Relaxed structures from a DFT study of Sr on Hf's site next to Ti on Hf's site in HfZrO4 (Pc)

They can include metastable forms and reference structures, such as a clean host or a free molecule. Learned potentials proposed many of the starting structures, and made any amorphous part.

A periodic cell (Hf22O96SrTiZr24, charge -2), relaxed in HSE06:
144
Lattice="-5.2703 -10.0914 5.0721 -5.2277 5.0457 -10.1443 5.2845 -5.0457 -10.1443" pbc="T T T"
Zr -0.09 -1.177 -17.765
O -1.49 -5.002 -16.597
O -1.206 0.259 -16.548
O -0.489 -2.477 -16.024
Hf -2.433 -6.207 -15.241
Ti 0.334 -3.773 -15.157
Sr -2.466 -1.287 -15.166
O -1.114 -4.806 -14.052
O -3.806 -5.228 -13.956
O -3.938 -0.059 -13.842
O -1.092 0.258 -13.835
O 0.74 -2.862 -13.494
O -4.468 -2.822 -13.48
O -4.522 -7.918 -13.403
O -1.896 -7.185 -13.4
O -1.833 -2.184 -13.024
Zr -2.742 -8.888 -12.674
Zr -5.387 -6.239 -12.657
Zr -0.123 -6.176 -12.731
Zr -2.76 -3.868 -12.65
Zr 2.506 -3.873 -12.683
Zr -2.747 1.172 -12.672
Zr -0.122 -1.169 -12.623
O -3.958 -10.336 -11.388
O -1.366 -9.9 -11.413
O -4.009 -5.231 -11.401
O 1.245 -5.229 -11.408
O 3.861 -4.866 -11.411
O -1.361 -4.849 -11.424
O -3.992 -0.212 -11.355
O -1.374 0.207 -11.347
O -3.319 -7.912 -10.872
O -0.7 -7.228 -10.905
O 1.921 -2.842 -10.909
O -5.938 -2.202 -10.895
O -3.307 2.188 -10.873
O -5.924 -7.208 -10.824
O -3.31 -2.897 -10.79
O -0.621 -2.128 -10.703
Hf 0.196 -8.904 -10.175
Hf -2.417 -6.223 -10.154
Hf -2.419 -11.259 -10.136
Hf -5.064 -8.948 -10.138
Hf 2.832 -6.233 -10.142
Hf -5.061 -3.864 -10.118
Hf 0.222 -3.866 -10.115
Hf -2.418 -1.186 -10.126
Hf -5.035 1.172 -10.141
O -3.789 -10.263 -8.867
O -1.181 -9.902 -8.885
O -3.802 -5.232 -8.877
O 1.477 -5.218 -8.887
O -6.427 -4.87 -8.86
O -1.173 -4.867 -8.886
O 4.088 -4.898 -8.913
O -6.408 0.155 -8.933
O -3.795 -0.193 -8.83
O -1.184 0.195 -8.841
O 0.701 -7.883 -8.433
O -1.917 -7.221 -8.357
O -7.166 -2.198 -8.378
O -4.489 2.198 -8.384
O -1.923 -12.266 -8.326
O -4.514 -7.892 -8.326
O -7.166 -7.205 -8.306
O 3.368 -7.236 -8.331
O -4.563 -2.878 -8.31
O 0.746 -2.858 -8.329
O -1.921 -2.168 -8.291
Zr -0.158 -11.291 -7.624
Zr -2.773 -8.896 -7.602
Zr 2.458 -8.943 -7.643
Zr -5.394 -6.239 -7.597
Zr -0.14 -6.231 -7.602
Zr -8.011 -3.854 -7.593
Zr -2.787 -3.86 -7.605
Zr 2.509 -3.893 -7.557
Zr -5.412 -1.154 -7.572
Zr -0.14 -1.191 -7.605
Zr -2.78 1.182 -7.571
O 1.109 -5.103 -6.407
O 1.166 -10.428 -6.333
O -4.013 -10.26 -6.308
O -1.413 -9.917 -6.326
O -9.287 -5.242 -6.321
O -4.045 -5.218 -6.331
O -6.665 -4.875 -6.322
O -1.455 -4.866 -6.339
O -4.095 -0.109 -6.274
O -1.4 0.182 -6.322
O 1.777 -8.113 -5.979
O -0.738 -12.309 -5.789
O -3.351 -7.895 -5.794
O -5.957 -7.223 -5.759
O -0.73 -7.238 -5.809
O -8.581 -2.895 -5.773
O 1.951 -2.857 -5.764
O -3.352 -2.832 -5.796
O -5.982 -2.22 -5.799
O -0.711 -2.171 -5.791
O -3.258 2.133 -5.713
Hf 0.183 -13.963 -5.07
Hf -2.448 -11.279 -5.056
Hf 0.175 -8.959 -5.1
Hf -7.705 -6.228 -5.06
Hf -2.455 -6.218 -5.078
Hf -5.085 -3.869 -5.073
Hf 0.167 -3.85 -5.056
Hf -2.456 -1.16 -5.064
Hf -5.079 -8.92 -5.05
O -3.82 -10.266 -3.794
O -1.207 -9.931 -3.781
O -9.076 -5.22 -3.791
O -3.846 -5.233 -3.812
O -6.461 -4.852 -3.801
O -1.252 -4.844 -3.826
O -3.798 -0.183 -3.782
O -1.187 0.191 -3.808
O -1.92 -12.288 -3.254
O -1.911 -7.226 -3.275
O -4.557 -2.858 -3.274
O 0.724 -2.78 -3.28
O -1.927 -2.169 -3.273
O -4.545 -7.914 -3.247
O -7.178 -7.215 -3.238
Zr -0.147 -6.198 -2.559
Zr -2.79 -3.86 -2.552
Zr -2.772 -8.909 -2.525
Zr -5.409 -6.224 -2.534
Zr -0.152 -1.168 -2.53
O -4.039 -10.279 -1.256
O -4.024 -5.231 -1.284
O -1.396 -4.858 -1.295
O -1.413 -9.907 -1.246
O -3.343 -7.905 -0.724
O -5.953 -7.219 -0.707
O -3.337 -2.868 -0.74
O -0.716 -2.199 -0.729
Hf -2.45 -11.269 0.027
Hf -5.077 -8.917 0.001
Hf -2.434 -6.221 -0.021
O -3.852 -5.248 1.231
O -3.821 -10.241 1.269
O -4.573 -7.928 1.819

A periodic cell (Hf22O96SrTiZr24, charge -3, net moment 1 μB), relaxed in HSE06:
144
Lattice="-5.2703 -10.0914 5.0721 -5.2277 5.0457 -10.1443 5.2845 -5.0457 -10.1443" pbc="T T T"
Zr -0.137 -1.154 -17.769
O -1.494 -5.004 -16.55
O -1.438 0.342 -16.476
O -0.817 -1.974 -16.099
Hf -2.429 -1.128 -15.251
Hf -2.431 -6.252 -15.18
Sr 0.163 -3.773 -15.162
O -1.205 0.198 -13.959
O -3.842 -5.235 -13.95
O -3.819 -0.17 -13.941
O -1.308 -4.992 -13.831
O -1.847 -2.212 -13.467
O -4.53 -7.896 -13.436
O -1.887 -7.315 -13.404
O -4.505 -2.867 -13.406
O 0.779 -2.868 -13.01
Zr -5.367 -6.229 -12.668
Zr -0.127 -6.236 -12.66
Zr -2.738 -3.884 -12.688
Zr -0.126 -1.163 -12.659
Zr -2.754 1.185 -12.687
Zr -2.755 -8.961 -12.633
Zr 2.503 -3.876 -12.621
O -4.132 -10.144 -11.505
O -1.357 -9.904 -11.402
O -3.991 -5.215 -11.4
O 3.897 -4.876 -11.398
O -1.369 -4.84 -11.353
O -3.997 -0.182 -11.418
O -1.378 0.197 -11.403
O 1.241 -5.253 -11.346
O -3.302 -2.846 -10.852
O -5.92 -2.177 -10.87
O -3.317 2.194 -10.889
O -3.319 -7.876 -10.849
O -5.918 -7.183 -10.829
O -0.688 -7.232 -10.835
O -0.684 -2.144 -10.787
O 2.013 -2.93 -10.669
Hf -5.067 -8.93 -10.157
Hf 0.182 -8.949 -10.15
Ti -2.307 -11.364 -10.08
Hf -2.419 -6.22 -10.123
Hf 2.81 -6.229 -10.145
Hf -5.039 -3.855 -10.134
Hf 0.196 -3.858 -10.134
Hf -2.43 -1.157 -10.12
Hf -5.049 1.178 -10.144
O -3.839 -10.307 -8.911
O -1.175 -9.929 -8.866
O -3.8 -5.22 -8.868
O 1.426 -5.246 -8.851
O -6.418 -4.867 -8.881
O 4.054 -4.844 -8.893
O -3.821 -0.15 -8.905
O -6.427 0.181 -8.89
O -1.171 0.178 -8.874
O -1.18 -4.86 -8.848
O 3.31 -7.245 -8.398
O -7.141 -2.204 -8.368
O -4.541 2.201 -8.369
O -1.883 -12.296 -8.289
O -4.534 -7.93 -8.32
O 0.687 -7.936 -8.332
O -7.165 -7.212 -8.335
O -1.922 -7.232 -8.319
O -4.535 -2.869 -8.315
O 0.673 -2.873 -8.287
O -1.934 -2.159 -8.303
Zr -2.781 -8.972 -7.655
Zr -0.151 -11.287 -7.601
Zr 2.477 -8.918 -7.6
Zr -5.383 -6.237 -7.615
Zr -0.146 -6.242 -7.603
Zr -8.009 -3.866 -7.617
Zr -2.768 -3.851 -7.576
Zr 2.46 -3.839 -7.626
Zr -5.383 -1.157 -7.569
Zr -0.149 -1.162 -7.592
Zr -2.776 1.225 -7.567
O -9.27 -5.239 -6.354
O -3.88 -0.306 -6.401
O -4.008 -10.289 -6.321
O 1.179 -10.273 -6.323
O -1.41 -9.905 -6.331
O -4.025 -5.247 -6.329
O 1.209 -5.216 -6.326
O -6.641 -4.866 -6.338
O -1.403 -4.868 -6.323
O -1.344 0.23 -6.318
O -3.198 2.39 -5.952
O -0.695 -12.275 -5.767
O -3.326 -7.92 -5.789
O 1.903 -7.903 -5.799
O -5.946 -7.244 -5.822
O -0.705 -7.226 -5.779
O -8.588 -2.871 -5.818
O 1.898 -2.83 -5.779
O -5.942 -2.206 -5.768
O -0.719 -2.176 -5.793
O -3.307 -2.909 -5.733
Hf 0.202 -13.971 -5.075
Hf -5.061 -8.911 -5.062
Hf 0.177 -8.92 -5.075
Hf -7.68 -6.225 -5.081
Hf -2.449 -6.235 -5.072
Hf 0.17 -3.854 -5.07
Hf -2.458 -1.148 -5.066
Hf -2.432 -11.267 -5.048
Hf -5.068 -3.882 -5.049
O -9.052 -5.213 -3.852
O -3.824 -10.277 -3.801
O -1.203 -9.9 -3.801
O -3.816 -5.248 -3.798
O -6.438 -4.897 -3.81
O -1.195 -4.872 -3.809
O -1.171 0.166 -3.807
O -3.755 -0.274 -3.686
O -4.531 -7.921 -3.259
O -7.123 -7.253 -3.336
O -1.911 -7.225 -3.26
O 0.712 -2.867 -3.27
O -1.893 -2.212 -3.256
O -1.933 -12.219 -3.199
O -4.56 -2.905 -3.234
Zr -2.773 -8.911 -2.53
Zr -5.42 -6.232 -2.504
Zr -0.142 -6.223 -2.542
Zr -2.782 -3.867 -2.534
Zr -0.154 -1.186 -2.535
O -4.016 -10.274 -1.266
O -1.388 -9.881 -1.258
O -4.007 -5.242 -1.257
O -1.394 -4.862 -1.268
O -3.304 -7.918 -0.714
O -5.87 -7.201 -0.689
O -3.358 -2.87 -0.727
O -0.723 -2.189 -0.73
Hf -2.439 -11.26 -0.009
Hf -5.072 -8.912 0.006
Hf -2.437 -6.221 0.005
O -3.815 -10.273 1.257
O -3.831 -5.241 1.268
O -4.547 -7.926 1.822

A periodic cell (Hf22O96SrTiZr24, charge -4, net moment 2 μB), relaxed in HSE06:
144
Lattice="-5.2703 -10.0914 5.0721 -5.2277 5.0457 -10.1443 5.2845 -5.0457 -10.1443" pbc="T T T"
Zr -0.008 -1.414 -17.54
O -1.424 -4.939 -16.531
O -1.423 0.181 -16.444
O -0.804 -2.197 -15.866
Hf -2.405 -6.21 -15.205
Ti 0.243 -3.918 -15.186
Hf -2.44 -1.183 -15.21
O -3.821 -5.232 -13.95
O -3.847 -0.179 -13.967
O -1.228 0.206 -13.958
O -1.242 -4.861 -13.914
O -4.501 -7.892 -13.387
O -1.883 -7.242 -13.41
O -4.519 -2.878 -13.405
O 0.83 -2.802 -13.401
O -1.922 -2.141 -13.347
Zr -5.373 -6.227 -12.686
Zr -0.14 -6.198 -12.695
Zr -2.735 -3.88 -12.69
Zr -0.118 -1.172 -12.7
Zr -2.753 1.179 -12.726
Zr -2.728 -8.927 -12.634
Zr 2.452 -3.897 -12.64
O -4.137 -10.101 -11.474
O -1.244 -9.797 -11.473
O -3.976 -0.216 -11.459
O -4.002 -5.225 -11.405
O 1.239 -5.237 -11.372
O 3.884 -4.872 -11.385
O -1.375 -4.846 -11.383
O -1.369 0.197 -11.426
O -3.309 2.185 -10.98
O -5.949 -7.204 -10.869
O -5.916 -2.177 -10.874
O -0.665 -2.191 -10.85
O -3.302 -7.876 -10.827
O -0.67 -7.194 -10.81
O -3.301 -2.871 -10.841
O 1.954 -2.909 -10.758
Hf -2.403 -1.177 -10.174
Hf -5.054 1.149 -10.246
Sr -2.538 -11.409 -10.077
Hf -5.086 -8.889 -10.129
Hf 0.184 -8.942 -10.146
Hf -2.413 -6.218 -10.12
Hf 2.872 -6.232 -10.1
Hf -5.044 -3.858 -10.139
Hf 0.204 -3.876 -10.112
O -3.795 -5.187 -8.875
O 1.463 -5.242 -8.861
O -6.438 -4.853 -8.887
O -1.17 -4.858 -8.853
O -3.827 -0.191 -8.945
O -1.147 0.134 -8.923
O -6.419 0.183 -8.918
O -3.965 -10.134 -8.77
O -1.122 -9.837 -8.766
O 4.102 -4.894 -8.845
O -4.503 2.249 -8.659
O -7.162 -7.215 -8.368
O -7.157 -2.189 -8.35
O 0.738 -7.893 -8.327
O -4.519 -7.813 -8.348
O 3.387 -7.262 -8.324
O -1.916 -7.195 -8.299
O -4.548 -2.867 -8.312
O 0.703 -2.888 -8.292
O -1.919 -2.176 -8.344
O -1.829 -12.315 -7.961
Zr -2.853 1.181 -7.663
Zr -0.144 -11.28 -7.555
Zr -2.768 -8.919 -7.604
Zr 2.49 -8.924 -7.599
Zr -5.404 -6.204 -7.605
Zr -0.135 -6.242 -7.601
Zr 2.523 -3.898 -7.598
Zr -8.041 -3.849 -7.601
Zr -2.776 -3.842 -7.588
Zr -5.401 -1.153 -7.585
Zr -0.145 -1.18 -7.614
O -3.943 -0.296 -6.388
O -1.407 0.212 -6.363
O -4.007 -10.302 -6.291
O 1.221 -10.264 -6.312
O -1.4 -9.89 -6.277
O -9.302 -5.236 -6.335
O -4.034 -5.233 -6.325
O 1.208 -5.219 -6.336
O -6.676 -4.865 -6.34
O -1.409 -4.857 -6.329
O -3.75 2.315 -6.342
O -3.324 -7.902 -5.799
O 1.874 -7.903 -5.796
O -5.949 -7.243 -5.829
O -0.709 -7.22 -5.775
O -3.317 -2.891 -5.757
O 1.922 -2.857 -5.773
O -8.588 -2.846 -5.822
O -5.958 -2.208 -5.781
O -0.722 -2.169 -5.808
O -0.632 -12.234 -5.616
Hf -2.427 -11.293 -5.059
Hf -5.059 -8.916 -5.073
Hf 0.171 -8.924 -5.067
Hf -7.709 -6.242 -5.075
Hf -2.452 -6.213 -5.073
Hf 0.167 -3.852 -5.089
Hf -2.482 -1.13 -5.095
Hf 0.2 -13.992 -4.999
Hf -5.077 -3.873 -5.049
O -3.809 -10.29 -3.79
O -1.206 -9.899 -3.778
O -8.987 -5.181 -3.822
O -3.803 -5.224 -3.798
O -6.426 -4.906 -3.843
O -1.203 -4.857 -3.822
O -3.858 -0.283 -3.754
O -1.221 0.204 -3.826
O -4.496 -7.913 -3.308
O -7.123 -7.275 -3.348
O -1.909 -7.225 -3.275
O 0.691 -2.862 -3.291
O -1.925 -2.177 -3.287
O -1.938 -12.258 -3.206
O -4.571 -2.899 -3.231
Zr -0.155 -6.23 -2.567
Zr -2.771 -8.915 -2.542
Zr -5.41 -6.232 -2.527
Zr -2.788 -3.837 -2.526
Zr -0.175 -1.169 -2.55
O -4.028 -10.289 -1.269
O -1.393 -9.892 -1.257
O -1.4 -4.886 -1.3
O -3.987 -5.267 -1.248
O -5.863 -7.337 -0.857
O -0.758 -2.228 -0.815
O -3.279 -7.943 -0.714
O -3.34 -2.867 -0.704
Hf -2.451 -11.258 -0.009
Hf -5.068 -8.925 -0.023
Hf -2.447 -6.225 -0.002
O -3.835 -10.285 1.269
O -3.816 -5.228 1.271
O -4.549 -7.902 1.769

A periodic cell (Hf22O96SrTiZr24, charge -2), relaxed in DD-r2SCAN (20.5% exact exchange):
144
Lattice="-5.2573 -10.0683 5.0593 -5.2122 5.0342 -10.1186 5.2723 -5.0342 -10.1186" pbc="T T T"
Zr -0.086 -1.173 -17.719
O -1.453 -4.969 -16.535
O -1.191 0.266 -16.504
O -0.481 -2.461 -15.977
Hf -2.419 -6.189 -15.2
Ti 0.321 -3.781 -15.127
Sr -2.452 -1.281 -15.128
O -1.122 -4.781 -14.008
O -3.801 -5.224 -13.924
O -3.929 -0.064 -13.811
O -1.089 0.265 -13.803
O 0.727 -2.867 -13.451
O -4.514 -7.91 -13.357
O -1.896 -7.155 -13.354
O -4.459 -2.826 -13.435
O -1.842 -2.158 -12.968
Zr -0.119 -6.163 -12.694
Zr 2.498 -3.864 -12.657
Zr -2.731 -8.87 -12.642
Zr -5.367 -6.222 -12.626
Zr -2.746 -3.859 -12.618
Zr -0.113 -1.165 -12.591
Zr -2.734 1.168 -12.641
O -3.936 -10.313 -11.361
O -1.352 -9.874 -11.383
O -3.985 -5.221 -11.372
O 1.254 -5.22 -11.379
O -1.344 -4.831 -11.39
O 3.862 -4.847 -11.383
O -3.97 -0.213 -11.328
O -1.357 0.213 -11.318
O -0.691 -7.207 -10.862
O 1.922 -2.838 -10.872
O -5.915 -2.191 -10.851
O -3.302 -7.896 -10.831
O -5.9 -7.184 -10.781
O -3.291 2.18 -10.832
O -3.293 -2.896 -10.744
O -0.61 -2.117 -10.66
Hf -2.412 -11.235 -10.111
Hf -5.045 -8.926 -10.111
Hf 0.199 -8.886 -10.146
Hf -2.408 -6.205 -10.125
Hf 2.828 -6.213 -10.118
Hf -5.044 -3.858 -10.092
Hf 0.224 -3.859 -10.089
Hf -2.407 -1.18 -10.104
Hf -5.018 1.169 -10.116
O -1.182 -9.872 -8.865
O -3.797 -5.227 -8.857
O 1.466 -5.214 -8.868
O 4.07 -4.876 -8.892
O -1.174 -4.846 -8.862
O -6.396 0.164 -8.906
O -3.782 -10.245 -8.847
O -6.416 -4.848 -8.84
O -3.789 -0.199 -8.813
O -1.186 0.203 -8.823
O 0.697 -7.879 -8.397
O -4.482 2.184 -8.354
O -1.924 -12.226 -8.293
O -4.504 -7.882 -8.292
O -7.151 -7.177 -8.274
O -1.914 -7.192 -8.324
O 3.353 -7.207 -8.301
O -4.556 -2.883 -8.276
O 0.741 -2.861 -8.298
O -7.153 -2.177 -8.339
O -1.921 -2.15 -8.26
Zr -0.152 -11.262 -7.605
Zr -2.759 -8.877 -7.583
Zr 2.46 -8.924 -7.621
Zr -5.376 -6.22 -7.578
Zr -0.134 -6.215 -7.581
Zr -2.773 -3.852 -7.586
Zr -7.987 -3.845 -7.573
Zr -5.391 -1.15 -7.554
Zr -0.135 -1.185 -7.588
Zr -2.769 1.18 -7.554
Zr 2.506 -3.884 -7.539
O 1.115 -5.092 -6.389
O 1.184 -10.407 -6.322
O -3.99 -10.238 -6.293
O -1.395 -9.891 -6.31
O -9.251 -5.231 -6.306
O -4.022 -5.209 -6.314
O -6.636 -4.858 -6.305
O -1.44 -4.85 -6.319
O -4.068 -0.116 -6.261
O -1.383 0.187 -6.307
O 1.782 -8.101 -5.95
O -0.727 -12.272 -5.759
O -3.333 -7.88 -5.764
O -0.72 -7.217 -5.779
O -3.337 -2.829 -5.767
O -5.959 -2.208 -5.768
O -0.703 -2.161 -5.764
O -5.934 -7.2 -5.73
O -8.55 -2.89 -5.742
O 1.951 -2.853 -5.736
O -3.248 2.121 -5.685
Hf 0.184 -13.932 -5.057
Hf 0.179 -8.941 -5.087
Hf -2.446 -6.2 -5.064
Hf -5.068 -3.862 -5.059
Hf -2.447 -1.153 -5.054
Hf -2.439 -11.25 -5.044
Hf -5.062 -8.9 -5.037
Hf -7.683 -6.21 -5.047
Hf 0.169 -3.842 -5.043
O -3.815 -10.249 -3.787
O -1.209 -9.899 -3.774
O -9.057 -5.214 -3.785
O -3.841 -5.227 -3.804
O -6.449 -4.832 -3.794
O -1.253 -4.823 -3.816
O -3.8 -0.189 -3.781
O -1.192 0.199 -3.803
O -1.912 -7.196 -3.253
O -4.552 -2.863 -3.252
O 0.715 -2.784 -3.259
O -1.929 -2.15 -3.254
O -1.92 -12.248 -3.235
O -4.539 -7.906 -3.226
O -7.165 -7.186 -3.218
Zr -0.143 -6.182 -2.551
Zr -2.762 -8.89 -2.518
Zr -5.392 -6.207 -2.527
Zr -2.779 -3.85 -2.544
Zr -0.15 -1.161 -2.524
O -4.017 -10.259 -1.252
O -4.003 -5.222 -1.278
O -1.382 -4.841 -1.287
O -1.399 -9.879 -1.242
O -3.329 -7.89 -0.707
O -5.933 -7.198 -0.691
O -3.324 -2.863 -0.724
O -0.709 -2.187 -0.714
Hf -2.443 -11.24 0.027
Hf -5.063 -8.899 0.001
Hf -2.427 -6.203 -0.019
O -3.846 -5.242 1.226
O -3.819 -10.225 1.263
O -4.568 -7.921 1.826

A periodic cell (Hf22O96SrTiZr24, charge -3, net moment 1 μB), relaxed in DD-r2SCAN (20.5% exact exchange):
144
Lattice="-5.2573 -10.0683 5.0593 -5.2122 5.0342 -10.1186 5.2723 -5.0342 -10.1186" pbc="T T T"
Zr -0.132 -1.151 -17.724
O -1.484 -4.992 -16.507
O -1.421 0.345 -16.44
O -0.807 -1.962 -16.046
Hf -2.421 -1.124 -15.214
Hf -2.425 -6.236 -15.143
Sr 0.164 -3.767 -15.125
O -3.838 -5.234 -13.917
O -3.815 -0.179 -13.91
O -1.209 0.203 -13.928
O -1.311 -4.977 -13.801
O -4.525 -7.894 -13.389
O -1.889 -7.289 -13.357
O -4.502 -2.873 -13.361
O -1.848 -2.199 -13.425
O 0.762 -2.882 -12.955
Zr -2.731 -3.878 -12.657
Zr -2.745 1.179 -12.656
Zr -2.745 -8.944 -12.603
Zr -5.351 -6.217 -12.635
Zr -0.125 -6.221 -12.63
Zr 2.5 -3.872 -12.591
Zr -0.125 -1.163 -12.628
O -4.104 -10.135 -11.467
O -1.342 -9.874 -11.374
O -3.972 -5.209 -11.371
O 3.896 -4.863 -11.37
O -3.978 -0.188 -11.389
O -1.366 0.197 -11.375
O 1.248 -5.247 -11.318
O -1.358 -4.828 -11.327
O -3.307 -7.865 -10.808
O -5.897 -7.165 -10.786
O -0.682 -7.212 -10.792
O -3.29 -2.845 -10.812
O -5.901 -2.17 -10.83
O -3.305 2.182 -10.849
O -0.679 -2.134 -10.743
O 2.014 -2.93 -10.626
Ti -2.311 -11.327 -10.056
Hf -5.052 -8.915 -10.132
Hf 0.183 -8.931 -10.125
Hf -2.413 -6.205 -10.099
Hf 2.804 -6.215 -10.12
Hf -5.027 -3.851 -10.109
Hf 0.197 -3.852 -10.112
Hf -2.426 -1.153 -10.094
Hf -5.037 1.172 -10.119
O -3.838 -10.294 -8.888
O -6.409 -4.851 -8.862
O 4.036 -4.828 -8.874
O -3.821 -0.162 -8.885
O -6.42 0.187 -8.871
O -1.178 0.184 -8.855
O -1.181 -9.901 -8.848
O -3.798 -5.217 -8.849
O 1.414 -5.243 -8.834
O -1.186 -4.842 -8.831
O 3.294 -7.217 -8.364
O -1.89 -12.258 -8.256
O -4.532 -7.926 -8.288
O 0.677 -7.93 -8.299
O -7.156 -7.186 -8.303
O -1.926 -7.206 -8.287
O -4.532 -2.876 -8.283
O 0.662 -2.88 -8.256
O -7.13 -2.191 -8.337
O -1.938 -2.144 -8.271
O -4.538 2.182 -8.338
Zr -0.15 -11.261 -7.584
Zr -2.772 -8.952 -7.634
Zr 2.471 -8.9 -7.581
Zr -5.369 -6.224 -7.597
Zr -0.145 -6.227 -7.586
Zr -7.987 -3.861 -7.598
Zr -2.759 -3.846 -7.559
Zr 2.455 -3.833 -7.611
Zr -5.37 -1.155 -7.552
Zr -0.149 -1.16 -7.575
Zr -2.769 1.218 -7.548
O -3.864 -0.313 -6.384
O -3.99 -10.273 -6.305
O 1.183 -10.255 -6.306
O -1.398 -9.881 -6.315
O -9.237 -5.233 -6.337
O -4.006 -5.241 -6.313
O 1.215 -5.209 -6.313
O -6.615 -4.854 -6.323
O -1.391 -4.856 -6.308
O -1.334 0.23 -6.303
O -3.188 2.376 -5.926
O -3.315 -7.908 -5.761
O 1.902 -7.89 -5.77
O -5.928 -7.226 -5.796
O -0.7 -7.207 -5.751
O -8.562 -2.871 -5.791
O 1.897 -2.831 -5.752
O -0.713 -2.169 -5.766
O -0.69 -12.244 -5.739
O -3.295 -2.909 -5.704
O -5.925 -2.2 -5.741
Hf 0.201 -13.943 -5.063
Hf 0.175 -8.904 -5.062
Hf -7.661 -6.211 -5.069
Hf -2.443 -6.22 -5.06
Hf 0.17 -3.85 -5.059
Hf -2.451 -1.147 -5.053
Hf -2.426 -11.241 -5.036
Hf -5.05 -8.896 -5.05
Hf -5.055 -3.878 -5.037
O -3.824 -10.263 -3.794
O -1.209 -9.873 -3.795
O -9.038 -5.212 -3.843
O -3.815 -5.247 -3.791
O -6.43 -4.88 -3.803
O -1.201 -4.856 -3.804
O -1.177 0.172 -3.8
O -3.752 -0.283 -3.681
O -7.114 -7.227 -3.319
O 0.701 -2.874 -3.252
O -1.937 -12.181 -3.179
O -4.529 -7.916 -3.24
O -1.916 -7.199 -3.241
O -4.556 -2.911 -3.215
O -1.895 -2.198 -3.237
Zr -2.767 -8.895 -2.524
Zr -5.407 -6.219 -2.497
Zr -0.143 -6.209 -2.536
Zr -2.775 -3.862 -2.529
Zr -0.152 -1.183 -2.53
O -3.999 -10.256 -1.262
O -1.377 -9.857 -1.255
O -3.989 -5.236 -1.254
O -1.383 -4.849 -1.266
O -3.294 -7.906 -0.699
O -5.853 -7.179 -0.673
O -3.346 -2.87 -0.711
O -0.719 -2.181 -0.715
Hf -2.436 -11.235 -0.009
Hf -5.062 -8.893 0.005
Hf -2.433 -6.206 0.004
O -3.815 -10.259 1.252
O -3.831 -5.238 1.262
O -4.546 -7.921 1.829
